First-principles data

| Formula | Symmetry | System | Theory | Result |
|---|---|---|---|---|
| monoclinic OsLiNa4O6 | C2/m | - | DFT (r2SCAN) | cohesion energy calculated with SO coupling 4.22 eV atom⁻¹ |
| triclinic C15H9F9Sn | P-1 | - | r2SCAN+rVV10 | energy above the convex hull 415 meV atom⁻¹; cohesive energy per atom 4.87 eV atom⁻¹; ρ 2.17 g/cc; E_form (SOC) -0.518 eV atom⁻¹ |
| rhombohedral Al2ZnAu4Ca | R-3m | - | DFT (r2SCAN) | reflectance at 450 nm 65 %; reflectance at 550 nm 69 %; reflectance at 633 nm 75 %; reflectance at 650 nm 76 % |
| monoclinic In2Rb2Sb3 | P21/c | 121Sb Mössbauer spectrum | r2SCAN+rVV10 | average isomer shift relative to InSb -0.07 mm/s |
| orthorhombic GaAg2MgSr | Imm2 | - | DFT (r2SCAN) | closest Ag–Ga contact distance 2.62 angstrom; closest Mg–Ag contact distance 2.78 angstrom; closest Sr–Ag contact distance 3.34 angstrom |
| tetragonal Ba8As5F | I-4 | - | r2SCAN+rVV10 | ab-plane effective electron mass 0.92 mₑ; electron effective mass along the c axis 0.27 mₑ |
| monoclinic MoNb15O41 | C2 | - | DFT (r2SCAN) | mean atomic volume 14.0 A^3/atom |
| orthorhombic PtCs2Cl3F | Amm2 | - | r2SCAN+rVV10 | energy separation between the two highest valence bands 0.02 eV |